Computed values

a shorted capacitor of polar (Pca21) ZrO2 (001) between Ru(0001) electrodes, 8 cation planes thick, hcp Ru strained to fit the film, abrupt single-domain model, polarization counted from cubic fluorite / TASK on r2SCAN+rVV10 geometries (remark: the same calculation in HSE06 missed its lab check; the electrode is strained by up to 5.5%) / electron barrier height for polarization directed away from the interface 2.30 eV / electron Schottky barrier height with polarization pointing toward the interface 2.55 eV / hole barrier Φ_h at the interface with negative bound polarization charge 2.82 eV / E_F − E_V at the interface that the polarisation points towards 2.57 eV
AlAs (aluminum arsenide), Sn substitutional on Al, charge +1, no free-carrier scattering / r2SCAN + T-matrix and Boltzmann transport (remark: this method missed its lab check on dopants that give free carriers; the defect's scattering is probably a little low) / defect concentration giving Δκ_L/κ_L,0 = −10% at room temperature 3.3e+18 cm⁻³ / defect concentration giving Δκ_L/κ_L,0 = −50% at room temperature 5.2e+19 cm⁻³